[DFT (r2SCAN)] •Ge≡Ge3 defect near the Al2O3/Ge(001) interface, 0.7 Å into the Ge from interface 1, the upper (001) face of Ge against Al2O3, total charge 0, reaction: Ge-H + H′2 → Ge-H′ + HH′ (remark: one path at one site in one model; an end point may not be fully relaxed; the path dips below its start; not checked against measurements): IS energy vs. isolated neutral passivated site + H2(g) = 0.09 eV